{"compound": "CdSnSb2", "space_group": "I-42d", "method": "r2SCAN+rVV10", "volume [A^3/atom]": 34}
{"compound": "Ba2GaSn", "space_group": "P21/m", "method": "DFT (r2SCAN)", "volume [A^3/atom]": 38}
{"compound": "Cs1 F6 Np1 Rb2", "space_group": "C2/m, No. 12", "method": "r2SCAN+U", "volume [A^3/atom]": 24}
{"compound": "Au4 In5 Sr1", "space_group": "C2/m, No. 12", "method": "DFT (r2SCAN)", "volume [A^3/atom]": 25}
{"compound": "SrRuIrSi2", "space_group": "I-4m2", "method": "DFT (r2SCAN)", "volume [A^3/atom]": 18}
{"compound": "Ag6 In1 Zn2", "space_group": "C2/c, No. 15", "method": "DFT (r2SCAN)", "volume [A^3/atom]": 17}
{"compound": "Hf5TaCo6", "space_group": "Immm", "method": "DFT (r2SCAN)", "volume [A^3/atom]": 16}
{"compound": "Na2Tl2P2S6", "space_group": "C2/m", "method": "r2SCAN+rVV10", "volume [A^3/atom]": 25}